Simulation summary

MoNb2N3 (1 0 0) (No. 63) (13.1 Å thin film) was studied in r²SCAN+D3(BJ)-ATM (remark: doubtful: it includes the strain energy of another functional's geometry), where its surface energy equals 2.87 J/m².

Within revPBE, rutile vanadium(IV) oxide (0 0 1) (No. 136) (8.2 Å thin film) (remark: doubtful: it includes the strain energy of another functional's geometry) is found to have a surface energy of 0.71 J/m².

LuGaO3 (R3c) was studied in MACE-MPA-0 (machine-learned potential), where its elastic constant C44 equals 64.48 GPa and its highest zone-centre vibration of the computed cell equals 615.4 cm⁻¹.

A W_Mo (q = 0) center in ordered W0.5Mo0.5Se2 (No. 59) (simulation box of 24 atoms) was studied in r²SCAN+D3(BJ), where its mean outward shift of the defect site's first shell of neighbours equals 0.000 Å and its largest shift of a host atom equals 0.007 Å.